First-principles data

| Crystal | Symmetry | System | Theory | Average distance between the defect H and its 2 neighbouring W atoms in a supercell of 72 lattice sites sampled at a single k-point [Å] |
|---|---|---|---|---|
| 2H-WSe2 | P63/mmc | Re on W's site next to interstitial H, 2H polytype, at the measured lattice, charge +1, C2v symmetry | RPBE | 1.864 |